Simulation summary

Calculations on CrIr3 in Pm-3m (+1.5% uniaxial strain along [111]) with PBEsol yield a density of states within about 0.2 eV of the Fermi level of 0.715 states/eV per atom, a mean Fermi velocity of 5.756 10⁵ m/s, a spin polarisation near the Fermi level of 40.72 %, a largest spin moment on one atom of 1.634 μB, an energy relative to the unstrained cell of 6.157 meV/atom and a uniaxial stress, positive in tension of 9.763 GPa.

Calculations on MgIr$_2$Sn$_2$ in P-3m1 with r2SCAN yield a formation energy of -0.35 eV per atom.

With r²SCAN+rVV10, we obtain for YPt$_2$Ge$_2$ in P4/nmm a volume of 18.2 Å³ per atom.

With PET-OMat-S+D3(BJ) (machine-learned potential), we obtain for C$_8$H$_8$BrNO$_2$ in P2$_1$ (shear strain of +4.5% between the [100] and [010] directions) an energy relative to the unstrained cell of 0.320 meV/atom and a shear stress of 0.287 GPa.

With HSE06, we obtain for ordered Al$_{0.5}$Ga$_{0.5}$N in P3m1 (uniaxially strained by -2.4% along [11-20]) a theoretical smallest direct gap of 3.734 eV and a hole mass (harmonic mean over directions) of 0.645 m_e.

Calculations on KBaSb in F-43m with HSE06 yield a theoretical smallest direct gap of 1.958 eV, a shear modulus (Hill average) of 10.39 GPa, a Young's modulus (Hill average) of 26.63 GPa, an elastic constant C11 of 37.18 GPa, an elastic constant C12 of 11.91 GPa and an elastic constant C44 of 9.11 GPa.

With rVV10, we obtain for Mn$_6$GaGe in P4/mmm (remark: not the ground state) a density of states within about 0.2 eV of the Fermi level of 1.260 states/eV per atom, a spin polarisation near the Fermi level of 42.18 %, a shear modulus (Hill average) of 59.47 GPa, a Young's modulus (Hill average) of 160.0 GPa, an elastic constant C11 of 213.3 GPa and an elastic constant C12 of 147.1 GPa.

With r2SCAN, we obtain for In2AlN2As in Cm a volume of 16.9 Å³ per atom.

Calculations on MoNb2AlC3 in R3m with r2SCAN yield a volume of 11.7 Å³ per atom.

With HSE06, we obtain for HfTa$_3$C$_3$Si in R3m a density of states within about 0.2 eV of the Fermi level of 0.402 states/eV per atom.

Calculations on Al3GaN3P in P1 with PBE0 yield a theoretical band gap of 1.82 eV.

Calculations on Sn$_2$PtS$_3$Se$_3$ in P3m1 (under 1.5 GPa) with optPBE-vdW yield a volume of 23.0 Å³ per atom.